Relaxed structures from a DFT study of a free-standing (010) film of 6 cation layers cut from antipolar orthorhombic (Pbca) Hf0.5Zr0.5O2; indexed on a 10.0 × 5.2 × 5.1 Å cell, Hf and Zr in alternate planes, with 5 H2O taken up on each face per 51 Å² cell

They can include metastable forms, forms that only their symmetry keeps from distorting, and reference structures, such as a clean host or a free molecule. Many lattices were held, and may come from another functional. Learned potentials proposed many of the starting structures, and made any amorphous part.

A film (20 H, 12 Hf, 58 O and 12 Zr atoms), relaxed in r2SCAN+rVV10:
102
Lattice="5.0634 0 0 0 10.0227 0 0 0 34.8" pbc="T T F"
H 1.437 3.631 7.002
O 1.335 2.837 7.534
H 0.376 2.832 7.855
H 3.687 8.188 7.977
H 3.313 2.687 8.21
O 4.111 2.861 8.726
H 2.071 0.113 8.828
H 0.519 4.999 8.848
O 3.315 7.883 8.807
H 4.465 1.05 9.203
H 3.116 6.089 9.173
H 1.662 2.977 9.278
H 1.052 8.051 9.334
O 5.051 0.335 9.52
O 2.557 5.367 9.525
O 2.506 0.29 9.666
O 0.049 5.22 9.656
O 0.743 7.93 10.241
O 1.784 2.934 10.25
Zr 3.784 3.842 10.579
Zr 3.793 8.856 10.573
Hf 1.199 1.091 11.096
Hf 1.332 6.086 11.085
O 4.381 2.104 11.494
O 3.22 7.114 11.49
O 0.012 4.766 12.105
O 2.515 9.777 12.102
O 2.553 4.749 12.215
O 5.043 9.767 12.224
O 1.849 2.104 12.811
O 0.686 7.113 12.802
Zr 3.766 1.157 13.284
Zr 3.831 6.172 13.28
Hf 1.235 3.851 13.656
Hf 1.294 8.861 13.654
O 4.411 2.915 14.115
O 3.186 7.929 14.113
O 0.019 0.227 14.721
O 2.512 5.239 14.715
O 2.532 0.225 14.845
O 5.061 5.237 14.845
O 1.864 2.897 15.423
O 0.667 7.906 15.42
Zr 3.775 3.846 15.907
Zr 3.819 8.857 15.907
Hf 1.238 1.147 16.271
Hf 1.293 6.158 16.27
O 4.409 2.082 16.727
O 3.186 7.092 16.725
O 0.021 4.776 17.344
O 2.51 9.787 17.344
O 2.535 4.78 17.466
O 5.06 9.791 17.468
O 1.866 2.109 18.038
O 0.666 7.121 18.037
Zr 3.772 1.157 18.529
Zr 3.824 6.169 18.528
Hf 1.242 3.857 18.89
Hf 1.289 8.869 18.891
O 4.411 2.922 19.343
O 3.185 7.935 19.342
O 0.019 0.23 19.968
O 2.514 5.24 19.965
O 2.533 0.224 20.091
O 0 5.235 20.088
O 1.867 2.89 20.652
O 0.663 7.901 20.65
Zr 3.772 3.839 21.143
Zr 3.824 8.852 21.141
Hf 1.233 1.152 21.518
Hf 1.3 6.161 21.513
O 4.397 2.076 21.965
O 3.196 7.091 21.957
O 0.037 4.753 22.581
O 2.494 9.761 22.586
O 2.529 4.774 22.706
O 0.008 9.786 22.715
O 1.842 2.129 23.278
O 0.683 7.139 23.273
Zr 3.73 1.08 23.717
Zr 3.869 6.103 23.707
Hf 1.269 3.858 24.215
Hf 1.256 8.864 24.223
O 4.37 2.932 24.544
O 3.222 7.96 24.53
O 2.586 5.247 25.137
O 4.967 0.149 25.185
O 2.449 0.346 25.258
O 0.057 5.334 25.276
H 4.017 3.103 25.427
H 3.385 8.041 25.489
H 1.92 1.096 25.61
H 0.638 6.059 25.591
O 1.77 2.842 25.948
H 4.413 9.943 25.936
H 2.96 5.102 26.008
O 0.984 7.812 26.026
H 0.188 7.916 26.564
H 1.392 3.139 26.778
H 2.329 7.885 26.951
O 3.263 8.005 27.311
H 3.209 8.832 27.798
